Simulation summary

WMoS3Se (P2/m), sheet, 2 layers by HSE12s → calculated minimum direct band gap 1.948 eV
Ru6NbTi5 (Immm, orthorhombic), (001) face, 13.0 Å thick by r²SCAN+SOC → electron work function 4.53 eV
Sc2Te3 (R-3) by MACE-MPA-0 (machine-learned potential) → modulus of rigidity (Hill average) 23.94 GPa, polycrystalline Young's modulus (Hill) 58.53 GPa, C11 65.24 GPa, C12 17.27 GPa, C13 21.15 GPa, C33 67.18 GPa
SnCrO2 (P6_3/mmc, hexagonal), substitutional Al on the Cr site, 1/8 substitution by vdW-DF2 → average DOS within approximately ±0.4 eV of the Fermi level 0.155 states/eV per atom, near-E_F spin polarization 24.85 %, total spin moment m_s of the cell 20.54 Bohr magnetons, max. atomic spin moment m_s 2.790 Bohr magnetons
IrNiSn4 (P4/mmm), (101) surface, 7.2 Å film by r2SCAN → mean NN distance 2.680 Å, slab thickness between the outermost nuclei 5.442 Å, shortest interatomic distance 2.640 Å
Fe3Si (triiron silicide) (Fm-3m, cubic), substitutional Cd on the Fe site (next to 8 Fe), 1/24 substitution by r2SCAN → a 5.676 Å, average bond length at the dopant site (8 nearest neighbors) 2.498 Å, per-atom volume change ΔV/V_0 2.946 %
VCsSSe2 (P-1, triclinic), (010) face, 19.7 Å thick by r2SCAN → surface energy per unit area 0.29 J/m2
SnLiRbF6 (P312, trigonal), (11-20) face, 8.1 Å thick by r2SCAN → surface energy per unit area 0.76 J/m2
elpasolite CuNaK2F6 by GAM → max. atomic spin moment m_s 1.006 Bohr magnetons
B-niobium pentoxide, substitutional La on the Nb site, 1/8 substitution by PBEsol → total spin moment m_s of the cell 2 Bohr magnetons, max. atomic spin moment m_s 0.945 Bohr magnetons
Ti8C2N3 (C2/m, monoclinic), (110) face, 10.2 Å thick by r2SCAN → mean NN distance 2.044 Å, slab thickness between the outermost nuclei 8.688 Å, shortest interatomic distance 1.976 Å
Ta2Hf2C3 (C2/m, monoclinic) by SCAN+rVV10 → average DOS within approximately ±0.2 eV of the Fermi level 0.272 states/eV per atom
KCrO2 (potassium chromite) (P6_3/mmc, hexagonal) by HSEsol (remark: not the ground state) → calculated VBM–CBM gap 4.00 eV
In2Cs2As2O (C2/m, monoclinic), (010) face, 10.8 Å thick by rVV10 (remark: doubtful: it includes the strain energy of another functional's geometry) → surface energy per unit area 0.57 J/m2
ordered In0.625Ga0.375As (P3m1, trigonal), neutral As vacancy (next to 4 In), calculated in a cell of 32 atoms by HSE06 (remark: doubtful) → total spin moment m_s of the cell 0.500 Bohr magnetons, max. atomic spin moment m_s 0.057 Bohr magnetons
InAuNiSn (C2/m), (010) surface, 6.2 Å film by r²SCAN+rVV10 → electron work function 4.53 eV
Bi2La3Te (Immm, orthorhombic), (010) face, 9.8 Å thick by r2SCAN → electron work function 3.08 eV
MgS (P42/mnm) by HSE06 → C44 17.85 GPa, Hill-averaged Poisson ratio 0.377
Co7Ti4Ge6 (Im-3m, cubic), substitutional Re on the Ti site, 1/8 substitution by r2SCAN → average DOS within approximately ±0.4 eV of the Fermi level 0.754 states/eV per atom
Ge2SbTe4 (C2/m, monoclinic), (110) face, 11.6 Å thick by HSEsol → calculated VBM–CBM gap 0.00 eV
IrFe2 (C2/m, monoclinic), (100) face, 4.2 Å thick by r2SCAN → magnetic moment per atom 2.47 μB per atom
ordered Sc2AsSe0.5S0.5 (P2/m, monoclinic), neutral As vacancy (site 1 of 2), 32-atom supercell, elemental reference states by HSE06 (remark: doubtful: it includes the strain energy of another functional's geometry) → energy of formation 3.81 eV
Cd3BeTe4 (I-42m, tetragonal), (100) face, 15.7 Å thick by r2SCAN → ionization potential (IP) 5.67 eV
In4ZrSc5 (P4/mmm, tetragonal), (101) face, 9.7 Å thick by LDA → calculated VBM–CBM gap 0.00 eV
Pd3Rh (Pm-3m, cubic), neutral Pd vacancy, calculated in a cell of 32 atoms by r2SCAN → average DOS within approximately ±0.4 eV of the Fermi level 1.572 states/eV per atom
Ni3Co4 (Immm, orthorhombic), (100) face, 4.9 Å thick by PBEsol → calculated VBM–CBM gap 0.00 eV
LaKSSe (R3m, rhombohedral), (11-20) face, 4.3 Å thick by HSE06 → electron affinity χ 1.76 eV
Ni5MgAs2 (C2/m, monoclinic) by PBEsol → average DOS within approximately ±0.4 eV of the Fermi level 0.628 states/eV per atom
Mn6YGe6 (P6/mmm, hexagonal), (10-11) face, 3.9 Å thick by r2SCAN → magnetic moment per atom 1.61 μB per atom
PtZrS3Te (P3m1, trigonal), substitutional Fe on the Pt site, 1/4 substitution by rVV10 (remark: doubtful: the moment doesn't fit the electron count, so bands are partly filled on this k-mesh) → average DOS within approximately ±0.4 eV of the Fermi level 0.368 states/eV per atom, near-E_F spin polarization -19.37 %, total spin moment m_s of the cell 2.11 Bohr magnetons, max. atomic spin moment m_s 1.657 Bohr magnetons
ordered Mg0.4Zn0.6S0.2Se0.8 (R3m, rhombohedral), substitutional Ag on the Mg site (site 2 of 2), 1/8 substitution by r2SCAN → substitution energy E_sub 3.47 eV
PdSrTe (P-6m2, hexagonal), (11-20) face, 9.2 Å thick by HSE06 → ionization potential (IP) 4.09 eV